First-principles data

crystal; case; functional; remark; binding energy of occupied level 24 counted down from the HOMO, degenerate levels counted once [eV]
gaseous SiMe3(dmae); name: (2-dimethylaminoethoxy)trimethylsilane; G0W0@ωB97X-D3(BJ)//ωB97X-D3(BJ); not checked against measurements; 30.7